DFT results

Calculations on ZrO2:Be (9.38 cat%) in the monoclinic P21/c phase with compensating V_O on 4.69% of sites (zero stress, one Zr29Be3O61 special quasirandom structure (SQS)) with PBEsol (remark: not checked against measurements; a more distorted form of the stress-free polar phase is lower) yield an energy difference from the polar Pca2_1 phase, E − E(Pca2_1) of -62.4 meV per formula unit.

Calculations on antipolar Pbca Hf0.5Zr0.5O2 co-doped with 12.5% Gd and 6.25% Ge on the cation sublattice and charge-compensated by 3.12% vacancies on the O sublattice (zero stress, one Hf13Zr13Gd4Ge2O62 special quasirandom structure (SQS)) with r²SCAN+rVV10 (remark: not checked against measurements) yield an energy difference from the polar Pca2_1 phase, E − E(Pca2_1) of 3.1 meV per formula unit.

Calculations on co-substituted orthorhombic HfO2 (space group Pbcn, No. 60) with 6.25% Nb occupancy of the cation sites and 3.12% N occupancy of the anion sites (zero stress, one Hf30Nb2O62N2 special quasirandom structure (SQS)) with r2SCAN (remark: not checked against measurements) yield an energy difference from the polar Pca2_1 phase, E − E(Pca2_1) of 8.6 meV per formula unit.

Calculations on Gd-Ta co-doped Pbcn HfO2 (3.12 cat.% Gd, 3.12 cat.% Ta) (zero stress, one Hf30GdTaO64 special quasirandom structure (SQS)) with PBEsol (remark: not checked against measurements) yield an energy difference from the polar Pca2_1 phase, E − E(Pca2_1) of 59.0 meV per formula unit.

Calculations on ZrO2 + 3.12 at.% Ca (cation basis), orthorhombic Pbca, antipolar, with 1.56% of O sites empty to balance the dopant charge (zero stress, one Zr31CaO63 special quasirandom structure (SQS)) with LDA (remark: not checked against measurements) yield an energy difference from the polar Pca2_1 phase, E − E(Pca2_1) of -11.0 meV per formula unit.

With r2SCAN, we obtain for dual cation-doped m-Hf0.5Zr0.5O2 (P21/c) with Y on 12.5% and Ce on 6.25% of cation sites and charge-compensating vacancies on 3.12% of O sites (zero stress, one Hf13Zr13Y4Ce2O62 special quasirandom structure (SQS)) (remark: not checked against measurements; the polar phase is strongly distorted; a more distorted form of the stress-free polar phase is lower; the monoclinic phase is strongly distorted) an energy difference from the polar Pca2_1 phase, E − E(Pca2_1) of -17.2 meV per formula unit.

Calculations on Ti-doped tetragonal ZrO2 (P42/nmc) with 9.38% of the cation sites substituted (zero stress, one Zr29Ti3O64 special quasirandom structure (SQS)) with r2SCAN (remark: the same calculation in r2SCAN+rVV10 missed its lab check) yield an energy difference from the polar Pca2_1 phase, E − E(Pca2_1) of 10.6 meV per formula unit.

Calculations on antipolar Pbca HfO2 co-doped with 12.5% Y and 6.25% Ge on the cation sublattice and charge-compensated by 3.12% vacancies on the O sublattice (zero stress, one Hf26Y4Ge2O62 special quasirandom structure (SQS)) with r2SCAN (remark: not checked against measurements) yield an energy difference from the polar Pca2_1 phase, E − E(Pca2_1) of 0.9 meV per formula unit.

Calculations on Ce-doped tetragonal HfO2 (P42/nmc) with 3.12% of the cation sites substituted (zero stress, one Hf31CeO64 special quasirandom structure (SQS)) with HSE06 on r²SCAN+rVV10 geometries (remark: the same calculation in r2SCAN+rVV10 missed its lab check) yield an energy difference from the polar Pca2_1 phase, E − E(Pca2_1) of 70.2 meV per formula unit.

With r²SCAN+rVV10, we obtain for monoclinic (P21/c) Hf0.5Zr0.5O2 with Y on 6.25% of the cation sites and compensating vacancies on 1.56% of the O sites (stress-free, one quasi-random Hf15Zr15Y2O63 cell) (remark: not checked against measurements) an energy difference from the polar Pca2_1 phase, E − E(Pca2_1) of -28.1 meV per formula unit.

Calculations on Al,Ge-codoped t-HfO2 (P42/nmc) with 12.5% Al and 6.25% Ge on the cation sublattice and 3.12% of O sites vacant for charge compensation (zero stress, one Hf26Al4Ge2O62 special quasirandom structure (SQS)) with r²SCAN+rVV10 (remark: this method missed its lab check; the polar phase is strongly distorted; the tetragonal cell is distorted, and is tetragonal only on average) yield an energy difference from the polar Pca2_1 phase, E − E(Pca2_1) of -77.3 meV per formula unit.

With PBEsol, we obtain for La-doped m-ZrO2 (space group P21/c), 6.25 cat.% La, with 1.56% compensating and 1.56% uncompensated vacancies on the O sites (zero stress, one Zr30La2O62 special quasirandom structure (SQS)) (remark: not checked against measurements) an energy difference from the polar Pca2_1 phase, E − E(Pca2_1) of -24.2 meV per formula unit.

With r²SCAN+rVV10, we obtain for monoclinic (P21/c) Hf0.5Zr0.5O2 with Co on 6.25% of the cation sites and compensating vacancies on 3.12% of the O sites (stress-free, one quasi-random Hf15Zr15Co2O62 cell) (remark: not checked against measurements) an energy difference from the polar Pca2_1 phase, E − E(Pca2_1) of -41.8 meV per formula unit.

Calculations on Hf0.5Zr0.5O2 + 3.12 at.% Mn (cation basis), orthorhombic Pbca, antipolar, with 1.56% of O sites empty to balance the dopant charge (zero stress, one Zr16Hf15MnO63 special quasirandom structure (SQS)) with LDA (remark: not checked against measurements) yield an energy difference from the polar Pca2_1 phase, E − E(Pca2_1) of -12.3 meV per formula unit.

With PBEsol, we obtain for antipolar orthorhombic (Pbca) Hf0.5Zr0.5O2 with Si on 6.25% of the cation sites (stress-free, one quasi-random Hf15Zr15Si2O64 cell) (remark: not checked against measurements) an energy difference from the polar Pca2_1 phase, E − E(Pca2_1) of 14.7 meV per formula unit.

Calculations on monoclinic P21/c Hf0.25Zr0.75O2 doped with 6.25% Ce on the cation sites (zero stress, one Zr23Hf7Ce2O64 special quasirandom structure (SQS)) with HSE06 on r²SCAN+rVV10 geometries (remark: not checked against measurements) yield an energy difference from the polar Pca2_1 phase, E − E(Pca2_1) of -51.3 meV per formula unit.

Calculations on Si-doped tetragonal Hf0.5Zr0.5O2 (P42/nmc) with 9.38% of the cation sites substituted (zero stress, one Zr15Hf14Si3O64 special quasirandom structure (SQS)) with HSE06 on r²SCAN+rVV10 geometries (remark: the same calculation in r2SCAN+rVV10 missed its lab check; the tetragonal cell is distorted, and is tetragonal only on average) yield an energy difference from the polar Pca2_1 phase, E − E(Pca2_1) of -72.2 meV per formula unit.

Calculations on Hf0.5Zr0.5O2 + 12.5 at.% Al (cation basis), orthorhombic Pbca, antipolar, with 3.12% of O sites empty to balance the dopant charge (zero stress, one Hf14Zr14Al4O62 special quasirandom structure (SQS)) with HSE06 on r²SCAN+rVV10 geometries (remark: not checked against measurements; the polar phase is strongly distorted; a more distorted form of the stress-free polar phase is lower) yield an energy difference from the polar Pca2_1 phase, E − E(Pca2_1) of 8.4 meV per formula unit.

Calculations on antipolar Pbca HfO2 co-doped with 6.25% Gd and 6.25% Sc on the cation sublattice and charge-compensated by 3.12% vacancies on the O sublattice (zero stress, one Hf28Gd2Sc2O62 special quasirandom structure (SQS)) with r2SCAN (remark: not checked against measurements) yield an energy difference from the polar Pca2_1 phase, E − E(Pca2_1) of -8.3 meV per formula unit.

With LDA, we obtain for antipolar orthorhombic (Pbca) ZrO2 with Sc on 3.12% of the cation sites and F on 1.56% of the anion sites (stress-free, one quasi-random Zr31ScO63F cell) (remark: not checked against measurements) an energy difference from the polar Pca2_1 phase, E − E(Pca2_1) of -12.3 meV per formula unit.

With PBEsol, we obtain for Hf0.5Zr0.5O2:Cd (6.25 cat%) in the monoclinic P21/c phase with compensating V_O on 3.12% of sites (zero stress, one Hf15Zr15Cd2O62 special quasirandom structure (SQS)) (remark: not checked against measurements) an energy difference from the polar Pca2_1 phase, E − E(Pca2_1) of -49.6 meV per formula unit.

With PBEsol, we obtain for antipolar orthorhombic (Pbca) ZrO2 with Ga on 12.5% of the cation sites and F on 6.25% of the anion sites (stress-free, one quasi-random Zr28Ga4O60F4 cell) (remark: not checked against measurements) an energy difference from the polar Pca2_1 phase, E − E(Pca2_1) of 11.5 meV per formula unit.

With HSE06 on r²SCAN+rVV10 geometries, we obtain for antipolar orthorhombic (Pbca) Hf0.75Zr0.25O2 with uncompensated vacancies on 1.56% of the O sites (stress-free, one quasi-random Hf24Zr8O63 cell) (remark: not checked against measurements) an energy difference from the polar Pca2_1 phase, E − E(Pca2_1) of -12.6 meV per formula unit.

Calculations on Ti-doped tetragonal HfO2 (P42/nmc) with 18.8% of the cation sites substituted (zero stress, one Hf26Ti6O64 special quasirandom structure (SQS)) with r²SCAN+rVV10 (remark: this method missed its lab check; the tetragonal cell is distorted, and is tetragonal only on average) yield an energy difference from the polar Pca2_1 phase, E − E(Pca2_1) of 29.0 meV per formula unit.

With r2SCAN, we obtain for ZrO2 + 12.5 at.% Er (cation basis), orthorhombic Pbca, antipolar, with 3.12% of O sites empty to balance the dopant charge (zero stress, one Zr28Er4O62 special quasirandom structure (SQS)) (remark: not checked against measurements; a more distorted form of the stress-free polar phase is lower) an energy difference from the polar Pca2_1 phase, E − E(Pca2_1) of -15.0 meV per formula unit.

Calculations on tetragonal HfO2:Lu,Ta (P42/nmc, 12.5% Lu and 12.5% Ta relative to all cations) (zero stress, one Hf24Lu4Ta4O64 special quasirandom structure (SQS)) with LDA (remark: the same calculation in r2SCAN+rVV10 missed its lab check) yield an energy difference from the polar Pca2_1 phase, E − E(Pca2_1) of 34.4 meV per formula unit.

Calculations on antipolar Pbca Hf0.5Zr0.5O2 co-doped with 6.25% Gd and 3.12% Ti on the cation sublattice and charge-compensated by 1.56% vacancies on the O sublattice (zero stress, one Zr15Hf14Gd2TiO63 special quasirandom structure (SQS)) with LDA (remark: not checked against measurements) yield an energy difference from the polar Pca2_1 phase, E − E(Pca2_1) of -7.0 meV per formula unit.

With HSE06 on r²SCAN+rVV10 geometries, we obtain for t-HfO2:Mg (P42/nmc) with 9.38% Mg on the cation sublattice and 4.69% charge-compensating V_O on the O sublattice (zero stress, one Hf29Mg3O61 special quasirandom structure (SQS)) (remark: the same calculation in r2SCAN+rVV10 missed its lab check; the tetragonal cell is distorted, and is tetragonal only on average; nearer to cubic than to tetragonal) an energy difference from the polar Pca2_1 phase, E − E(Pca2_1) of -25.3 meV per formula unit.

With r²SCAN+rVV10, we obtain for antipolar Pbca HfO2 co-doped with 12.5% Al and 6.25% Ti on the cation sublattice and charge-compensated by 3.12% vacancies on the O sublattice (zero stress, one Hf26Al4Ti2O62 special quasirandom structure (SQS)) (remark: not checked against measurements; the polar phase is strongly distorted) an energy difference from the polar Pca2_1 phase, E − E(Pca2_1) of 10.4 meV per formula unit.

With PBEsol, we obtain for ZrO2 + 6.25 at.% Ga (cation basis), orthorhombic Pbca, antipolar, with 1.56% of O sites empty to balance the dopant charge (zero stress, one Zr30Ga2O63 special quasirandom structure (SQS)) (remark: not checked against measurements) an energy difference from the polar Pca2_1 phase, E − E(Pca2_1) of 4.6 meV per formula unit.

Calculations on aluminum-substituted tetragonal HfO2 (P42/nmc) with a cation doping level of 12.5%, a compensating vacancy concentration of 3.12% of O sites and sequential dopant filling of adjacent cation layers parallel to (010) of the ferroelectric phase (fully relaxed Hf28Al4O62 supercell) with r2SCAN (remark: the same calculation in r2SCAN+rVV10 missed its lab check) yield an energy difference from the polar Pca2_1 phase, E − E(Pca2_1) of -2.0 meV per formula unit.

With LDA, we obtain for monoclinic P21/c HfO2 doped with 75% Zr on the cation sites (zero stress, one Zr24Hf8O64 special quasirandom structure (SQS)) (remark: not checked against measurements) an energy difference from the polar Pca2_1 phase, E − E(Pca2_1) of -41.7 meV per formula unit.